Simulation summary

PBEsol on HSE06 geometries gives the Ti_Hf-N_i complex in monoclinic HfO2 (P21/c) (charge 0, spin 1/2, about C1 symmetry, nucleus: O with 1 Ti at 2.04 Å and 2 Hf at 2.04 Å, 2.61 Å from the atom with the most spin) (remark: this charge is never the stable one; the sign means little, as η is near 1) a quadrupole coupling eQVzz/h of ¹⁷O of -1.15 MHz. r²SCAN on HSE06 geometries gives the N_O-Zn_Al complex in sapphire (Al2O3) (charge 0, spin 1, about C1 symmetry, nucleus: O with 4 Al at 1.86 to 1.99 Å, 2.61 Å from the atom with the most spin) a quadrupole coupling eQVzz/h of ¹⁷O of 1.88 MHz and a net spin on the atom (in its Voronoi cell) of 0.051 electrons.